DFT results

formula	system	functional	result
gaseous GaHCl	name: chlorohydridogallium	ωB97M-V without VV10//ωB97X-D3(BJ)	net dipole moment 2.10 D
gaseous NbF2	-	PBE0-D3(BJ)	magnitude of the dipole moment 0.55 D; energy of the highest-lying occupied molecular orbital -6.04 eV; theoretical HOMO–LUMO gap 3.86 eV; zero-point vibrational energy (ZPVE) 8.4 kJ mol⁻¹; entropy at 298 K and standard pressure 285 J/(mol K); strongest IR band position (harmonic) 680 cm^-1
gaseous GeH2(iBu)	name: dihydrido(isobutyl)germanium	ωB97M-V without VV10//ωB97X-D3(BJ)	net dipole moment 1.01 D
gaseous ZnC12H29N3O, the monomer of Zn2(C10H24N3O)2(Et)2 (C10H24N3O has SMILES CN(C)CC([O-])(CN(C)C)CN(C)C)	from the crystal with space group P-1, 1 formula unit per primitive cell	rev-vdW-DF2	permanent electric dipole moment (μ) 3.52 D; lowest harmonic vibrational frequency 36 cm^-1